DFT results

compound	symmetry	method	magnetic moment [μB/atom]
rhombohedral Cu2TcI6 (copper technetium iodide)	R-3	r2SCAN+rVV10	0.00
orthorhombic TlSc2PuO8 (thallium scandium plutonium oxide)	Cmmm	DFT (r2SCAN)	0.00
tetragonal Ba2AgOsO6 (barium silver osmium oxide)	I4/m	DFT (r2SCAN)	0.00
triclinic Cs2PaNp3O12 (cesium protactinium neptunium oxide)	P-1	r2SCAN+U	0.11
BaY2CrN4	Cmcm	DFT (r2SCAN)	0.00
orthorhombic TlMnZrS3 (thallium manganese zirconium sulfide)	Cmcm	DFT (r2SCAN)	0.00
BaNbV2O8	P-3m1	r2SCAN+U	0.08
V5Ru6Ge	P2/m	DFT (r2SCAN)	0.00
cubic V23C6 (vanadium carbide)	Fm-3m	DFT (r2SCAN)	0.00
tetragonal Hf-Ni-Al compound HfNi9Al2	P4/mmm	DFT (r2SCAN)	0.14
monoclinic Na2Ag2NiCl6 (sodium silver nickel chloride)	C2/m	r2SCAN+U+rVV10	0.00
triclinic BaPu2F8 (barium plutonium fluoride)	P-1	DFT (r2SCAN)	0.00
USb2	P4/nmm	r2SCAN+rVV10	0.00
monoclinic CeCrP2N6	C2/c	DFT (r2SCAN)	0.20
rhombohedral CsTl2Mn3Cl9 (cesium thallium manganese chloride)	R-3m	r2SCAN+U+rVV10	0.00
orthorhombic Fe-Ir compound FeIr5	Cmmm	DFT (r2SCAN)	0.00
rhombohedral Na3Ag3CoCl8 (sodium silver cobalt chloride)	R-3m	r2SCAN+U	0.00
orthorhombic AgPd3O6 (silver palladium oxide)	Cmmm	DFT (r2SCAN)	0.08
hexagonal MgCr6P4 (magnesium chromium phosphide)	P-6m2	DFT (r2SCAN)	0.00
trigonal V4Pt2CN	P-3m1	DFT (r2SCAN)	0.00
tetragonal PuMgSnH (plutonium magnesium tin hydride)	P4/nmm	DFT (r2SCAN)	0.00
orthorhombic EuAg2SnS4 (europium silver tin sulfide)	I222	DFT (r2SCAN)	0.00
hexagonal Ag5Co3F12 (silver cobalt fluoride)	P-62m	r2SCAN+U	0.50
orthorhombic CsNiPu2S4 (cesium nickel plutonium sulfide)	Cmcm	DFT (r2SCAN)	1.12
monoclinic V-Ni-Pt compound V2Ni6Pt	C2/m	DFT (r2SCAN)	0.00
rhombohedral Sc-Nb-Mn compound ScNbMn4	R3m	DFT (r2SCAN)	0.72
monoclinic Cs2Zn2PuTe4 (cesium zinc plutonium telluride)	C2/m	r2SCAN+rVV10	0.62
triclinic InSn2VCl8 (indium tin vanadium chloride)	P-1	r2SCAN+U+rVV10	0.17
monoclinic K3Mn(CO3)(PO4)	P21/m	r2SCAN+U	0.00
LaNi10Si2	P4/nmm	DFT (r2SCAN)	0.00
Rb3CuCd2Cl9	P-3m1	r2SCAN+rVV10	0.07
delta-TiH2	-	DFT (r2SCAN)	0.07